galena (lead monosulfide) (Fm-3m, cubic)
functional: r2SCAN-L
ΔEf: -0.7 eV atom⁻¹
experiment: formation enthalpy = -100.4 kJ/mol, or -0.5203 eV/atom (298 K)

Hg2SO4 (dimercury sulfate) (P2/c, monoclinic)
functional: PBE0
ΔEf: -1.0 eV atom⁻¹
experiment: formation enthalpy = -743.1 kJ/mol (monoclinic, 298 K)